[DFT (PBE)] GaAlAsSb (Pmm2, #25), (001) plane strained biaxially by -1%: lowest optical phonon at the zone centre (negative if imaginary) = 64.73 cm⁻¹
[PET-OMAD-S+D3(BJ) (machine-learned potential)] Al3PAsSb (P3m1), +2% uniaxial strain along [11-20], other dimensions held: lowest optical phonon at the zone centre (negative if imaginary) = 50.32 cm⁻¹
[SevenNet-0+D3(BJ) (machine-learned potential)] ScGaAlInO6 (R3), +1.5% uniaxial strain along [0001], other dimensions held: lowest optical phonon at the zone centre (negative if imaginary) = 143.4 cm⁻¹
[PET-MAD-S 1.6 (machine-learned potential)] argutite (GeO2), external pressure of 9 GPa: lowest optical phonon at the zone centre (negative if imaginary) = 155.0 cm⁻¹
[SevenNet-l3i5 (machine-learned potential)] FeCoPdNi (Pmmm): lowest optical phonon at the zone centre (negative if imaginary) = -43.97 cm⁻¹
[DFT-LDA] wurtzite InN (P63mc), +0.75% uniaxial strain along [1-100]: lowest optical phonon at the zone centre (negative if imaginary) = 84.73 cm⁻¹
[rigid-ion Morse (force field)] tausonite (SrTiO3), uniaxial [001] strain of +2%: lowest optical phonon at the zone centre (negative if imaginary) = 164.2 cm⁻¹
[revPBE] GeSiO4 (Cmmm), on the lattice of TiSiO4: lowest optical phonon at the zone centre (negative if imaginary) = 164.2 cm⁻¹
[SevenNet-l3i5 (machine-learned potential)] Zn2Sn2C3 (R3m, #160): lowest optical phonon at the zone centre (negative if imaginary) = -35.59 cm⁻¹
[PET-OMat-S (machine-learned potential)] LaFeAl2O6 (R32, #155) (remark: not the ground state): lowest optical phonon at the zone centre (negative if imaginary) = -211.7 cm⁻¹
[DFT (PBEsol)] CaF2-type CoSi2: lowest optical phonon at the zone centre (negative if imaginary) = 340.2 cm⁻¹
[PBE+D3(BJ)] WMo3S5Se3 (Pm), +6.75% shear strain between [010] and [001]: lowest optical phonon at the zone centre (negative if imaginary) = 20.43 cm⁻¹
[DFT (PBEsol)] TlAlP2 (R3m, #160): lowest optical phonon at the zone centre (negative if imaginary) = 60.89 cm⁻¹
[MACE-MPA-0 (machine-learned potential)] BaCaRu2O6 (I-42m, #121): lowest optical phonon at the zone centre (negative if imaginary) = -102.5 cm⁻¹
[PET-OMat-S (machine-learned potential)] SmLaSb2Te2 (P4mm): lowest optical phonon at the zone centre (negative if imaginary) = 17.35 cm⁻¹
[MACE-MPA-0 (machine-learned potential)] Sr3HfSn2O9 (P4/mmm, #123): lowest optical phonon at the zone centre (negative if imaginary) = 39.83 cm⁻¹